Simulation summary

We ran DFT-PBEsol on a neutral silicon antisite on the cobalt site in tetragonal CoLaSi (space group P4/nmm) (24-atom cell) (remark: doubtful) and found that its total spin magnetic moment of the cell is 2.689 μB.